Simulation summary

hybrid DFT (HSE06) predicts that the neutral point defect $\mathrm{Ga_{P}}$ in ordered Ga$_{0.2}$Al$_{0.8}$P$_{0.8}$As$_{0.2}$ (No. 82) (periodic cell with 40 atoms) has an avg. 1NN radial relaxation around the defect (+ outward, − inward) of 0.128 Å and a max. displacement of host atoms of 0.159 Å. hybrid DFT (HSE06) gives the Zn$_2$Pt$_2$Ti(110) surface (No. 12) (9.8 Å slab) (remark: doubtful: it includes the strain energy of another functional's geometry) a surface energy of 2.08 J m⁻². HISS predicts that the point defect $\mathrm{Si_{S}}$ in orthorhombic GeS (6.25% Si doping) has a calculated energy separation between the highest filled and lowest empty states of 0.744 eV. rev-vdW-DF2 gives Mg substituting for Pd in B2 PdAl (Pm-3m) (1 in 16) (remark: doubtful: it includes the strain energy of another functional's geometry) a substitution energy E$_{sub}$ of 2.05 eV. hybrid DFT (HSE06) gives the Nb$_3$Ta$_2$Zr(110) surface (No. 123) (9.3 Å slab) a density of states N(E) averaged over approximately E$_F$ ± 0.2 eV of 1.055 states/eV per atom. DFT-PBEsol gives the GaAg$_3$Pd$_4$(100) surface (No. 139) (4.2 Å slab) a vacuum work function of 4.84 eV. DFT (r2SCAN) gives the CdBeSSe(11$\bar{2}$0) surface (No. 156) (5.7 Å slab) an electron affinity (EA) of 3.47 eV. vdW-DF2 gives CdSiP$_2$ chalcopyrite a mean atomic volume of 23.1 Å³ per atom. r²SCAN+rVV10 gives Fe$_2$RuCa$_3$O$_9$ (No. 164) a density of states N(E) averaged over approximately E$_F$ ± 0.4 eV of 0.178 states/eV per atom, a spin polarization near the Fermi level of -26.96 % and a largest single-site spin moment (m$_{max}$) of 3.210 μ_B. DFT (r2SCAN) gives a (001) film of NiAu2 (about 13 Å thick) a net spin moment of 0.21 μB/atom. DFT (r2SCAN) predicts that Cu substituting for Ni in ZrNiSi (P4/nmm) (1 in 8) has a lattice constant a of 3.777 Å, a unit-cell parameter c of 6.377 Å, an average distance from the impurity site to the 12 nearest atoms of 2.641 Å and a relative change in volume per atom of 0.522 %. optB88-vdW predicts that a two-dimensional structure of HfS₂Se₂Ta (Cm, No. 8) (1 ML) has a cleavage energy E$_{cl}$ of 0.47 J m⁻². DFT (LDA) gives the Sc$_4$Ge$_2$O(100) surface (No. 139) (8.3 Å slab) a vacuum work function of 3.25 eV. HISS predicts that the neutral point defect $\mathrm{V_{Nb}}$ in RhNbP (No. 62) (periodic cell with 24 atoms) has a density of states N(E) averaged over approximately E$_F$ ± 0.4 eV of 0.322 states/eV per atom. PBEsol+SOC predicts that UCrO4 (P21/c) has a largest single-site spin moment (m$_{max}$) of 2.691 μ_B and a maximum absolute local orbital moment of 0.902 μ_B. DFT-PBEsol predicts that the point defect $\mathrm{Mo_{Co}}$ in Co$_2$B (No. 140) (1 in every 16 substituted) has a lattice constant a of 4.951 Å, a unit-cell parameter c of 4.216 Å, an average distance from the impurity site to the 15 nearest atoms of 2.492 Å and a relative change in volume per atom of 2.745 %. hybrid DFT (HSE06) predicts that Al$_5$NiPt$_4$ (No. 65) has a density of states N(E) averaged over approximately E$_F$ ± 0.4 eV of 0.283 states/eV per atom. r²SCAN+rVV10 gives a sheet of CdAt$_2$ (No. 166) (1 layer thick) a cleavage energy E$_{cl}$ of 0.23 J m⁻². DFT (r2SCAN) gives the point defect $\mathrm{Ta_{Zr}}$ (6-fold site) in Zr$_4$C$_3$P (No. 194) (1 in every 24 substituted) a density of states N(E) averaged over approximately E$_F$ ± 0.4 eV of 0.199 states/eV per atom. rVV10 gives Te substituting for S (site 1 of 2) in Hf2TaS4Se2 (P-3m1) (6.25% Te) (remark: doubtful: the k-mesh, or the interpolation on it, may be too coarse) a density of states N(E) averaged over approximately E$_F$ ± 0.4 eV of 0.284 states/eV per atom. MACE-MPA-0 (machine-learned potential) gives Cu$_3$Ni$_3$Ti$_2$ (No. 155) a formation energy per atom of -0.25 eV/atom. DFT (r2SCAN) gives Ru substituting for In in PdIn (Pm-3m) (1 in 16) a lattice constant a of 3.256 Å, an average distance from the impurity site to the 8 nearest atoms of 2.913 Å and a relative change in volume per atom of -1.075 %. hybrid DFT (HSE06) predicts that the Ru$_3$Nb$_2$Ti(10$\bar{1}$0) surface (No. 164) (3.8 Å slab) (remark: doubtful) has a density of states N(E) averaged over approximately E$_F$ ± 0.2 eV of 0.627 states/eV per atom. rev-vdW-DF2 gives Ni$_3$CuO$_4$ (No. 69) (remark: doubtful: it includes the strain energy of another functional's geometry) an excess enthalpy over a mechanical mixture of P42/mmc CuO and P42/mmc NiO of 0.229 meV per atom.